DFT results

Mg3Y3Pd2Au [P-62m], (10-10) surface, 12.9 Å film; PBEsol; density of states within about 0.2 eV of the Fermi energy 0.883 states/eV per atom
rhombohedral IrCo₂AgAl₄ (112̄0) [R3̄m], 10.4 Å film; r2SCAN; density of states within about 0.2 eV of the Fermi energy 0.532 states/eV per atom
orthorhombic BaRu₂O₆ (100) [Pbam], 12.0 Å film; PBEsol; density of states within about 0.2 eV of the Fermi energy 0.578 states/eV per atom
rhombohedral Ni₃Cu₂ (101̄1) [R3̄m], 8.5 Å film; optB88-vdW; density of states within about 0.2 eV of the Fermi energy 1.201 states/eV per atom; electron spin polarization in an energy window around EF -67.78 %; maximum local spin moment 0.672 Bohr magnetons
ZrAg5 [P4/mmm], (110) surface, 6.2 Å film; PBEsol; density of states within about 0.2 eV of the Fermi energy 0.532 states/eV per atom
tetragonal palladium(II) selenide (101) [P4₂/mmc], 12.7 Å film; r2SCAN; density of states within about 0.2 eV of the Fermi energy 0.151 states/eV per atom
tetragonal Au₄InSnSb₂ (100) [I4/mmm], 8.5 Å film; optB88-vdW (remark: doubtful); density of states within about 0.2 eV of the Fermi energy 0.405 states/eV per atom
tetragonal Sc₅RhAu₄ (110) [P4/mmm], 7.0 Å film; HSE06; density of states within about 0.2 eV of the Fermi energy 0.561 states/eV per atom